Simulation summary

[PBEsol] a single Bi adatom on Rh(111): shortest distance to an Rh atom at the most stable adsorption site = 2.65 Å, elevation above the unadsorbed surface's outermost atom at the energetically lowest site = 2.17 Å, Bader charge at the most stable site = 0.48 e, magnitude of the Hirshfeld atomic spin population N↑ − N↓ of the adatom at the minimum-energy site = 0.00 μ_B, relative energy of the hcp site with respect to the fcc site = 0.002 eV